formula	method	minimum bond length from adsorbed-species hydrogen to surface rhodium [Å]
H* on Rh(111)	rev-vdW-DF2	1.84